compound  symmetry  system  functional  result
HgCd₃Te₄  No. 121  -  DFT-r2SCAN  lowest zone-centre optic mode frequency (negative when imaginary) 27.71 cm-1; κl,avg (300 K) 1.731 W/m·K; c-axis lattice thermal conductivity at room temperature 1.748 W/m·K; κl,avg (300 K, no isotope scattering) 1.739 W/m·K
SrVO2  R-3m  on the lattice of CaVO2  DFT-r2SCAN  lowest zone-centre optic mode frequency (negative when imaginary) 193.6 cm-1
hexagonal tungsten disilicide  No. 180  +1% biaxial strain in the (10-10) plane  DFT-r2SCAN  lowest zone-centre optic mode frequency (negative when imaginary) 155.5 cm-1
Cs₂K₂ZnP₂  No. 166  +0.75% biaxial strain in the (11-20) plane  DFT-PBEsol  lowest zone-centre optic mode frequency (negative when imaginary) 40.48 cm-1
V₄WRu  No. 65  -3% biaxial strain in the (001) plane, other dimensions held  PET-MAD-S 1.6 (machine-learned potential)  lowest zone-centre optic mode frequency (negative when imaginary) 170.2 cm-1
RbLiPdF₆  No. 149  -  SevenNet-0 (machine-learned potential)  lowest zone-centre optic mode frequency (negative when imaginary) 62.83 cm-1
YScN₂  No. 59  -  DFT-PBEsol  lowest zone-centre optic mode frequency (negative when imaginary) 133.5 cm-1
Be₂ScWS₃O₃  No. 1  -  DFT-r2SCAN  lowest zone-centre optic mode frequency (negative when imaginary) 100.4 cm-1
YCuOTe  No. 129  at 5 GPa  PET-OMat-S (machine-learned potential)  lowest zone-centre optic mode frequency (negative when imaginary) 66.15 cm-1
NaBC  No. 187  -  PET-OMat-S (machine-learned potential)  lowest zone-centre optic mode frequency (negative when imaginary) 212.6 cm-1
BaIr₂As₂  No. 139  -  DFT-HSE06  lowest zone-centre optic mode frequency (negative when imaginary) 77.39 cm-1
Li2HfI6  R-3  -  r²SCAN+D3(BJ)  lowest zone-centre optic mode frequency (negative when imaginary) 51.69 cm-1
ZrPtAg  I4mm  on the lattice of TiPtAg  MACE-MPA-0 (machine-learned potential)  lowest zone-centre optic mode frequency (negative when imaginary) 152.5 cm-1
Zn3Cd2In2S8  F222  -2.4% biaxial strain in the (001) plane  PET-OMat-S+D3(BJ) (machine-learned potential)  lowest zone-centre optic mode frequency (negative when imaginary) 37.86 cm-1
Au2In3Sb  P-4m2  -  PET-OMat-S (machine-learned potential)  lowest zone-centre optic mode frequency (negative when imaginary) 35.32 cm-1
SrCaZnAs₂  No. 36  -  DFT-HSE06  lowest zone-centre optic mode frequency (negative when imaginary) 78.09 cm-1
HfZrGa  No. 194  -  PET-OMat-S (machine-learned potential)  lowest zone-centre optic mode frequency (negative when imaginary) 60.30 cm-1
Co₃PtN  No. 221  +2% biaxial strain in the (001) plane, other dimensions held  DFT-PBEsol  lowest zone-centre optic mode frequency (negative when imaginary) 105.7 cm-1
YAuZnAl₂  No. 107  -  DFT-PBEsol  lowest zone-centre optic mode frequency (negative when imaginary) 87.17 cm-1; 300 K lattice-scattering resistivity in the basal plane 13.79 μΩ cm; c-axis ρe-ph at room temperature 17.93 μΩ cm; e-ph coupling constant 0.359; electronic MFP λe (T = 300 K) 9.210 nm
Cd5S4Se  R3m  -  SevenNet-l3i5 (machine-learned potential)  lowest zone-centre optic mode frequency (negative when imaginary) 26.86 cm-1
CuAgSn  No. 129  -  PET-OMat-S (machine-learned potential)  lowest zone-centre optic mode frequency (negative when imaginary) 48.20 cm-1
Sr₄NiPtCu₂P₄  No. 44  -2% biaxial strain in the (001) plane  DFT-PBEsol  lowest zone-centre optic mode frequency (negative when imaginary) 82.48 cm-1
InAl₃N₂As₂  No. 156  -  DFT-r2SCAN  lowest zone-centre optic mode frequency (negative when imaginary) 52.44 cm-1
LiYTeSe  R3m  -  DFT-r2SCAN  lowest zone-centre optic mode frequency (negative when imaginary) 100.7 cm-1; direction-averaged optical dielectric constant 6.822; static refractive index n(0) averaged over directions 2.612; double refraction (ne − no) -0.269